Within r2SCAN+rVV10, K4EuP2S8 (space group Ibam) is found to have an average atomic basin volume of potassium from Bader analysis of 21.3 Å3, an average atomic basin volume of europium from Bader analysis of 20.3 Å3, an average atomic basin volume of phosphorus from Bader analysis of 9.9 Å3 and an average atomic basin volume of sulfur from Bader analysis of 31.8 Å3.
Within r2SCAN, Cu7ZnSi2 (space group I4/mmm) is found to have an average atomic basin volume of copper from Bader analysis of 12.9 Å3, an average atomic basin volume of zinc from Bader analysis of 12.4 Å3 and an average atomic basin volume of silicon from Bader analysis of 13.7 Å3.
Within r2SCAN, ScWCr (space group Imma) is found to have an average atomic basin volume of scandium from Bader analysis of 11.4 Å3, an average atomic basin volume of tungsten from Bader analysis of 24.6 Å3 and an average atomic basin volume of chromium from Bader analysis of 16.2 Å3.
KIn3I8 (space group C2/m) was studied in r2SCAN+rVV10, where its average atomic basin volume of potassium from Bader analysis equals 24.5 Å3, its average atomic basin volume of indium from Bader analysis equals 25.9 Å3 and its average atomic basin volume of iodine from Bader analysis equals 52.7 Å3.
Within r2SCAN, CuAu8Zn2 (space group C2/m) is found to have an average atomic basin volume of copper from Bader analysis of 11.6 Å3, an average atomic basin volume of gold from Bader analysis of 18.3 Å3 and an average atomic basin volume of zinc from Bader analysis of 11.1 Å3.
Within r2SCAN, TiTaN2 (space group P4/mmm) is found to have an average atomic basin volume of titanium from Bader analysis of 8.1 Å3, an average atomic basin volume of tantalum from Bader analysis of 10.6 Å3 and an average atomic basin volume of nitrogen from Bader analysis of 10.9 Å3.
Within r2SCAN, VCoRh2 (space group P4/mmm) is found to have an average atomic basin volume of vanadium from Bader analysis of 9.2 Å3, an average atomic basin volume of cobalt from Bader analysis of 11.1 Å3 and an average atomic basin volume of rhodium from Bader analysis of 15.7 Å3.
Within r2SCAN, BaZnP14 (space group Pnma) is found to have an average atomic basin volume of barium from Bader analysis of 26.8 Å3, an average atomic basin volume of zinc from Bader analysis of 15.7 Å3 and an average atomic basin volume of phosphorus from Bader analysis of 21.6 Å3.